Computed values

## TaAl4 (space group R-3m)
PBEsol results
ρλ product along [001]: 17.42 10⁻¹⁶ Ω m²

## HfGe3O8 (space group Cmmm)
PBEsol results
VRH shear modulus G: 118.9 GPa
modulus of elasticity (Hill average): 303.0 GPa
Poisson's ratio from the Hill-averaged bulk and shear moduli: 0.274
polycrystalline longitudinal sound velocity: 7.334 km s⁻¹
isotropic aggregate VS: 4.093 km s⁻¹

## Ga2TaBiO8 (space group Cmmm)
r²SCAN results
lowest q = 0 optical phonon frequency ν_opt (minus sign if imaginary): 47.12 cm-1

## orthorhombic ordered Sn1.5Si1.5Pb (space group Amm2)
HSE06 results
remark: without LO-TO splitting
top zone-centre optical mode: 395 cm-1

## orthorhombic As2 Hg1 Sr2 (space group Cmc21)
PBEsol results
Debye temperature ΘD from the average sound velocity: 218.0 K

## MgHgZn2Te4 (space group P3m1)
PBEsol results
lowest q = 0 optical phonon frequency ν_opt (minus sign if imaginary): 23.20 cm-1

## rhombohedral In1 Na1 O2 (space group R-3m)
r²SCAN results
lowest q = 0 optical phonon frequency ν_opt (minus sign if imaginary): 153.3 cm-1
average ε∞: 3.577
long-wavelength refractive index n∞ averaged over polarisation directions: 1.891
optical anisotropy Δn (ne − no): -0.215

## monoclinic Br7 Ca2 I1 Sr2 (space group Cm)
HSE06+D3 results
calculated band gap Eg: 5.33 eV